Simulation summary

1. amorphous Si₃₆N₂₂C₂₈H₅₄ (SiCN:H, [H] = 39 at.%), reaction Si-H + HCl → Si-Cl + H2 of one molecule with one Si-H bond, at one 1.49 Å bond picked for a low transition state, with the attacked Si bonded to 1 H, 1 N and 2 C, and the leaving H to 1 Si, in the product: r2SCAN+rVV10 (remark: the glass is a bond-switching model) distance between the attacked Si and the Cl of the molecule 2.10 Å